Calculations on MgAg2SnTe4 (P-42m) with LDA (remark: doubtful: it includes the strain energy of another functional's geometry) yield a ΔE_f of -0.2 eV atom⁻¹.
With MS-PBEl, we obtain for ZrTiPt2Si4 (C2/m) (2 + 2 superlattice) (remark: doubtful: it includes the strain energy of another functional's geometry) a ΔE_f of -0.7 eV atom⁻¹.
With RPA@r²SCAN, we obtain for HfNbCr4 (F-43m) a ΔE_f of -0.1 eV atom⁻¹.
Calculations on LiTaO2 (P63/mmc) with PBEsol yield a ΔE_f of -2.5 eV atom⁻¹.
With SevenNet-l3i5 (machine-learned potential), we obtain for ZrSnS2Se2 (Cc) a ΔE_f of -0.9 eV atom⁻¹.
With OFR2, we obtain for zircon-type ScVO4 (I41/amd) (remark: doubtful: it includes the strain energy of another functional's geometry) a ΔE_f of -3.0 eV atom⁻¹.
Calculations on Ca2Ir3Pb (R-3m) with BEEF-vdW (remark: doubtful: it includes the strain energy of another functional's geometry) yield a ΔE_f of -0.2 eV atom⁻¹.
Calculations on Y2InGaC2O2 (P3m1) (1/1 SL) with HSE06 yield a ΔE_f of -1.4 eV atom⁻¹.
With LDA, we obtain for Ta5Mn (Cmmm) (remark: doubtful: it includes the strain energy of another functional's geometry) a ΔE_f of 0.0 eV atom⁻¹.
Calculations on Cs2MoI3Br3 (P-3m1) (2 + 2 superlattice) with PET-OMat-S (machine-learned potential) yield a ΔE_f of -1.1 eV atom⁻¹.
With PBEsol, we obtain for ScCo2AlGa (Cmme) (2 + 2 superlattice) a ΔE_f of -0.3 eV atom⁻¹.
Calculations on Cu2GeSTe2 (Imm2) with r2SCAN yield a ΔE_f of -0.2 eV atom⁻¹.
Calculations on inverse Heusler Mn2CoSi (F-43m) with MACE-MPA-0 (machine-learned potential) yield a ΔE_f of -0.4 eV atom⁻¹.
With PBEsol, we obtain for Ta3Ti3Ge2 (R32) (1/1 SL) a ΔE_f of -0.3 eV atom⁻¹.
Calculations on Sc3AsS2 (Immm) with PET-OMat-S (machine-learned potential) yield a ΔE_f of -1.7 eV atom⁻¹.
With AM05, we obtain for Ta2Zn3Pt3 (Pmm2) (1/1 SL) (remark: doubtful: it includes the strain energy of another functional's geometry) a ΔE_f of -0.4 eV atom⁻¹.
With HSE06, we obtain for KRbBr2F2 (Cmme) (2 + 2 superlattice) a ΔE_f of -1.9 eV atom⁻¹.
With HSE06, we obtain for YbNiPtAs2 (Cmme) (1/1 SL) (remark: doubtful: it includes the strain energy of another functional's geometry) a ΔE_f of -0.7 eV atom⁻¹.
With r2SCAN, we obtain for AgIn2 (P63/mmc) a ΔE_f of 0.0 eV atom⁻¹.
With vdW-DF-cx, we obtain for RuPtCoNi2Al3 (R3m) (2/2 SL) (remark: doubtful: it includes the strain energy of another functional's geometry) a ΔE_f of -0.5 eV atom⁻¹.
Calculations on Ti5V (P-62m) with SevenNet-0 (machine-learned potential) yield a ΔE_f of 0.0 eV atom⁻¹.
Calculations on B2 VRu with RPA@PBEsol (remark: doubtful: it includes the strain energy of another functional's geometry) yield a ΔE_f of -0.3 eV atom⁻¹.
With BEEF-vdW, we obtain for Li2Nb2FeRuPb2 (P-4m2) (2/2 SL) (remark: doubtful: it includes the strain energy of another functional's geometry) a ΔE_f of 0.1 eV atom⁻¹.
With HSE06, we obtain for CoAgPtNiAl4 (Pmm2) (2/2 SL) (remark: doubtful: it includes the strain energy of another functional's geometry) a ΔE_f of -0.6 eV atom⁻¹.
Calculations on Sc2SeSF2 (P21/m) (4/4 SL) with HSE06 yield a ΔE_f of -2.8 eV atom⁻¹.
Calculations on ZrPtSi2 (Cmcm) with HSE06 yield a ΔE_f of -1.0 eV atom⁻¹.
Calculations on WNbSe2S2 (P-6m2) (2/2 SL) with LDA (remark: doubtful: it includes the strain energy of another functional's geometry) yield a ΔE_f of -0.9 eV atom⁻¹.
Calculations on Zr8NiPtGa2 (P422) with HSE06 yield a ΔE_f of -0.5 eV atom⁻¹.
With vdW-DF-cx, we obtain for ZrIr2Sn (Cmcm) (remark: doubtful: it includes the strain energy of another functional's geometry) a ΔE_f of -0.6 eV atom⁻¹.
With AM05, we obtain for Cr6SnGe (P-6m2) (1/1 SL) (remark: doubtful: it includes the strain energy of another functional's geometry) a ΔE_f of 0.2 eV atom⁻¹.
With r2SCAN, we obtain for CoPdPt6Ge4 (Pm) (remark: doubtful: it includes the strain energy of another functional's geometry) a ΔE_f of -0.3 eV atom⁻¹.
With PBEsol, we obtain for K2AlInSb2 (P21/m) (4/4 SL) a ΔE_f of -0.3 eV atom⁻¹.